In-doped a-Ti0.50Ge0.50/Ge contact (sample 4, dopant on Ge site 3 in plane 1, with 4 Ge neighbors) | HSE06+SOC | dopant segregation energy referenced to the bulk: -0.0579 eV | electron SBH shift: 0.204 eV
Pb hopping along O-Ge(for Si⁴⁺)-O at a Si(001)/SiO2 interface, model A (around 8: Si-O-Si 134° and 125°) | hybrid DFT (HSE06) | formation energy referenced to the atom in crystalline Si: 1.61 eV | final-state energy relative to the initial state of the hop: -0.941 eV | E_m: 0.214 eV
Li hopping along O-Si⁴⁺-O at a Si(001)/SiO2 interface, model B (around 30: Si-O-Si 153° and 157°) at +1.0% strain with charge +1 | PET-MAD (a learned potential) | final-state energy relative to the initial state of the hop: -0.246 eV | E_m: 0.349 eV
Sb migration along Si²⁺–Si³⁺–O at the Si(001)/SiO2 interface (model B, entry 6, Si–Si bond length 2.32 Å, Si–O–Si bond angle 137°) | HSE06 (VASP, on relaxed structures) | final-state energy relative to the initial state of the hop: 0.543 eV | E_m: 1.38 eV
oxygen chemisorbed on a one-atom-thick nickel overlayer on the (0001) face of ruthenium at -3.5 percent strain | PET-MAD (a learned potential) | ΔE_ads(O, θ = 1/4 ML): -3.63 eV | O adsorption energy (θ = 1/4 → 1/2 ML): -3.00 eV | adsorption energy of oxygen on increasing the coverage from 1/2 to 1 ML: -1.65 eV | ν(O–surface) at 1/4 ML coverage: 451 cm-1
oxygen chemisorbed on a one-atom-thick silver overlayer on the (111) face of iridium at -2 percent strain | r2SCAN (our DFT code) | ΔE_ads(O, θ = 1/4 ML): -0.294 eV | adsorption-induced work-function shift ΔΦ at θ = 1/4 ML: 1.37 eV
O2 on Pd_ML/Pt(111) (θ_O = 3/8 ML, O away from the pair) | BEEF-vdW (VASP) | activation barrier for dissociation of O2: 0.58 eV | dissociative ΔE_ads of O2: -0.30 eV | WF before O2 adsorption: 6.34 eV
Σ11(113) GB in Mo with interstitial C at site 3 | DFT (r2SCAN) | grain boundary segregation energy per defect: -1.61 eV | specific grain-boundary energy: 1.26 J/m2 | excess volume V_ex: 0.518 angstrom | specific resistance: 0.9864 fΩ m²
S_Si at the a-Ti0.50(Si,Ge)0.50/Si0.5Ge0.5 contact (sample 12, plane 1, site 1, neighbours: 2 Ge, 2 Si) | a tunnelling model on r2SCAN (our DFT code, unrelaxed) | log base 10 of the area-specific contact resistance in Ω cm²: -9.44
(20-21) grain boundary in ruthenium with sulfur occupying interstice 1 and replacing the host atom at the spacious site | PET-MAD (a learned potential) | grain boundary segregation energy per defect: -0.459 eV | specific grain-boundary energy: 0.21 J/m2 | excess volume V_ex: 1.11 angstrom
Si⁴⁺–O–Si⁴⁺ diffusion path of gallium across site 47 (Si–O–Si = 167°) in a-SiO2 in the presence of an O vacancy | PET-MAD (a learned potential) | formation energy referenced to the atom in crystalline Si: 2.61 eV | final-state energy relative to the initial state of the hop: 0.215 eV
substitutional As on Ge site 2 of plane 1, with 2 Ge and 2 Si nearest neighbors, in sample 7 of an amorphous Ti0.50(Si,Ge)0.50 contact to Si0.5Ge0.5 | a tunnelling model on HSE06+SOC (our DFT code) | log base 10 of the area-specific contact resistance in Ω cm²: -9.29
Se for Si in the film (site 3, with 3 Ti and 2 Ge as neighbours) at a contact of amorphous Ti0.50(Si,Ge)0.50 on Si0.5Ge0.5, wide sample 1 | PET-MAD (a learned potential, unrelaxed) | dopant segregation energy referenced to the bulk: -2.76 eV
a Σ11(113) grain boundary in Cu with its tight atom taken out, in a 3-fold cell | PET-MAD (a learned potential) | grain boundary segregation energy per defect: 0.0332 eV | specific grain-boundary energy: 0.958 J/m2 | excess volume V_ex: 0.426 angstrom
O atom jumping along Si(0)–Si(III)–O in Si(111)/SiO2 interface model E (entry 33, d(Si–Si) = 2.43 Å, ∠Si–O–Si = 131°) | r2SCAN (VASP, relaxed) | final-state energy relative to the initial state of the hop: 6.57 eV | E_m: 6.81 eV
Ge hopping along Ge(for Si³⁺)-O-Si⁴⁺ at a Si(111)/SiO2 interface, model A (across 3: Si-O-Si 124°) at -5.0% strain | PET-MAD (a learned potential) | formation energy referenced to the atom in crystalline Si: 2.59 eV | final-state energy relative to the initial state of the hop: 0.418 eV
Σ17(530) grain boundary in molybdenum containing an interstitial oxygen impurity at site 2 | DFT (r2SCAN) | grain boundary segregation energy per defect: -2.39 eV | specific grain-boundary energy: 0.746 J/m2 | excess volume V_ex: 0.466 angstrom | specific resistance: 1.071 fΩ m²
oxygen chemisorbed on a one-atom-thick rhenium overlayer on the (0001) face of osmium at +2 percent strain | r2SCAN (our DFT code, free layers: 2, k points: 12, layers: 4) | ΔE_ads(O, θ = 1/4 ML): -3.87 eV | O adsorption energy (θ = 1/4 → 1/2 ML): -3.72 eV | adsorption energy of oxygen on increasing the coverage from 1/2 to 1 ML: -3.43 eV | ν(O–surface) at 1/4 ML coverage: 526 cm-1
In-doped a-Ti0.33Si0.67/Si contact (sample 4, dopant on Si site 2 in plane 2, with 4 Si neighbors) | PET-MAD (a learned potential, unrelaxed) | dopant segregation energy referenced to the bulk: -0.078 eV
selenium incorporated in the film on the silicon site surrounded by 4 titanium and 4 silicon atoms (site 12) in sample 1 of silicon contacted with amorphous Ti0.33Si0.67 | PET-MAD (a learned potential, unrelaxed) | dopant segregation energy referenced to the bulk: -1.01 eV
oxygen chemisorbed on a one-atom-thick platinum overlayer on the (111) face of iridium at +2 percent strain | the mean of r2SCAN and BEEF-vdW | ΔE_ads(O, θ = 1/4 ML): -0.79 eV | O adsorption energy (θ = 1/4 → 1/2 ML): -0.338 eV | adsorption energy of oxygen on increasing the coverage from 1/2 to 1 ML: 0.687 eV | adsorption-induced work-function shift ΔΦ at θ = 1/4 ML: 0.39 eV | ν(O–surface) at 1/4 ML coverage: 446 cm-1 | layer inversion energy for the two outermost layers under adsorbed oxygen: -0.038 eV atom⁻¹
single C hop via Si⁰-Si²⁺-O (Si(001)/SiO2 interface, model A, entry #38, r(Si-Si) = 2.34 Å, θ(Si-O-Si) = 143°) | r2SCAN (CP2K, on a learned potential's structure) | formation energy referenced to the atom in crystalline Si: 0.76 eV | final-state energy relative to the initial state of the hop: 4.18 eV
B-doped a-Ti0.50Si0.50/Si contact (sample 23, dopant on Si site 1 in plane 5, with 4 Si neighbors) | a tunnelling model on HSE06+SOC | log base 10 of the area-specific contact resistance in Ω cm²: -9.39
Cu Σ11(113) with C_i at GB site 1, C_Cu at the loose site and a vacancy V_Cu at the tight site (cell ×3) | r2SCAN (our DFT code, relaxing) | grain boundary segregation energy per defect: -0.793 eV | specific grain-boundary energy: -0.25 J/m2 | excess volume V_ex: 0.778 angstrom | specific resistance: 0.7499 fΩ m²
the insertion of GaCl into H3Si-SnH3 | HSE06 (PySCF) | insertion barrier relative to separated reactants: 155.99 kJ mol⁻¹ | overall reaction energy: -25.91 kJ mol⁻¹ | singlet–triplet splitting of the attacking species: 345.41 kJ mol⁻¹
Ga_Si at the a-Ti0.50(Si,Ge)0.50/Si0.5Ge0.5 contact (sample 3, plane 2, site 2, neighbours: 2 Ge, 2 Si) | PET-MAD (a learned potential, unrelaxed) | dopant segregation energy referenced to the bulk: -0.0386 eV
a Σ9(221) grain boundary in Ir | DFT (r2SCAN) | specific grain-boundary energy: 1.27 J/m2 | excess volume V_ex: 0.300 angstrom | specific resistance: 0.6218 fΩ m²
Ga-doped a-Ti0.50Si0.50/Si contact (sample 2, dopant on Si site 1 in plane 3, with 4 Si neighbors) | DFT (r2SCAN) | extra volume due to the impurity atom: -0.584 Å^3 | energy change remaining after removal of the dopant: 0.00055 eV | unsigned residual change in volume following dopant removal: 0.021 Å^3
(10-15) grain boundary in ruthenium with fluorine occupying interstitial position 2 | PET-MAD (a learned potential) | grain boundary segregation energy per defect: -2.12 eV | specific grain-boundary energy: 0.648 J/m2 | excess volume V_ex: 0.490 angstrom
a Σ19(331) grain boundary in Rh with Si in hole 2 and B in hole 3 and B for its roomy atom and Si for its tight atom, in a 2-fold cell | r2SCAN (VASP, on a learned potential's structure, coarse mesh) | grain boundary segregation energy per defect: -0.48 eV | specific grain-boundary energy: 0.304 J/m2
O/Ru(0001) after exposure to 8 L of O2 at 400 K | the mean of r2SCAN and BEEF-vdW | E_ad of the most recently adsorbed O atoms: -2.26 eV | average oxygen chemisorption energy: -2.59 eV
In_Si at the a-Ti0.50(Si,Ge)0.50/Si0.5Ge0.5 contact (sample 9, plane 3, site 2, neighbours: 2 Ge, 2 Si) | DFT (r2SCAN) | extra volume due to the impurity atom: 2.40 Å^3 | energy change remaining after removal of the dopant: 0.00039 eV | unsigned residual change in volume following dopant removal: 0.15 Å^3